MgZnSSe (Pm, #6), biaxial ε$_{∥}$ = -1.6%, (001) plane
functional: GGA-PBEsol
lattice constant a: 5.575 angstrom
unit-cell edge length b: 3.916 angstrom
cell length c: 8.087 angstrom
mass density: 3.776 g/cm^3
mean distance to the closest neighbouring atom: 2.383 angstrom
minimum distance from Mg to its nearest neighbors: 2.422 angstrom

Cu$_{2}$SnO$_{4}$ (C2/m, #12)
functional: MACE-MPA-0 (machine-learned potential)
remark: without LO-TO splitting
highest Γ-point phonon frequency: 584 cm⁻¹

SrPbBi$_{4}$O$_{8}$ (Cm, #8), with the lattice vectors of BaSrBi$_{4}$O$_{8}$
functional: r2SCAN meta-GGA
electron effective mass: 0.50 m0

C7H3F2N (P21/m), at 6 GPa
functional: HSE06+D3
calculated smallest valence-to-conduction band gap at the same k-point: 4.034 eV
m$_{h}$* (harmonic average over directions): 1.971 m0

bromide of Millon's base (P6$_{3}$/mmc, #194)
functional: r2SCAN meta-GGA
volume: 27.2 Å³ per atom

BaFe4O7 (P63/m)
functional: HSE12
remark: not the ground state
maximum site-projected spin moment: 4.256 Bohr magnetons

FeIr$_{8}$ (I4/mmm, #139)
functional: GGA-PBEsol
DOS within ~0.2 eV of E$_{F}$: 0.928 states/eV per atom
spin polarization near the Fermi level: 7.95 %
maximum site-projected spin moment: 2.059 Bohr magnetons

In$_{2}$Ga$_{3}$P$_{4}$Sb (Cm, #8), ε_[010] = +1.2%, uniaxial
functional: GAM
calculated electronic band gap: 1.01 eV

PdNi$_{2}$Si$_{6}$ (I4/mmm, #139)
functional: GGA-PBEsol
formation energy: -0.39 eV atom⁻¹

Co3Pt2Ni3 (R-3m)
functional: SCAN+rVV10
remark: doubtful: it includes the strain energy of another functional's geometry
formation energy: -0.10 eV atom⁻¹

NbMoC$_{2}$ (P$\bar{6}$m2, #187)
functional: GGA-PBEsol
Θ$_{D}$ (elastic): 683.5 K

nickel oxide (R3m, #160)
functional: vdW-DF-cx
DOS within ~0.2 eV of E$_{F}$: 1.006 states/eV per atom
spin polarization near the Fermi level: -33.86 %
maximum site-projected spin moment: 1.403 Bohr magnetons
observed: NiO (Fm-3m): ordered moment 1.81 μB (single crystal, for Ni, spin moment gS, neutron diffraction)

TaNb$_{3}$Ni$_{8}$ (P3m1, #156), biaxial ε$_{∥}$ = -0.5%, (10$\bar{1}$0) plane
functional: PET-OMAD-S (machine-learned potential)
strain energy E$_{s}$: 0.644 meV atom⁻¹
average of the two in-plane principal stresses (tension taken as positive): -1.636 GPa

Rb$_{3}$SbF$_{6}$ (R3, #146)
functional: r2SCAN meta-GGA
remark: doubtful
electron effective mass: 2.05 m0

manganese aluminum (P4/mmm, #123)
functional: MS-PBEl
DOS within ~0.2 eV of E$_{F}$: 0.505 states/eV per atom
mean carrier speed at the Fermi energy: 5.074 10⁵ m/s
spin polarization near the Fermi level: -41.98 %
maximum site-projected spin moment: 2.591 Bohr magnetons
observed: MnAl (τ, P4/mmm): ordered moment 1.94 μB (for Mn)

LiAgCrO$_{4}$ (I$\bar{4}$, #82), ε_[001] = +3.6%, uniaxial
functional: WC
volume: 14.4 Å³ per atom